DFT results

## Si: silicon with 2 B added and 3 Si removed, in charge state −2, structure e47b83
PBEsol results
energy referenced to the starting point: -0.44 eV

## HfO2: monoclinic HfO2 with 2 F and 1 Ti added, and 1 Hf and 1 O removed, structure abe538
PBEsol results
energy referenced to the starting point: -0.28 eV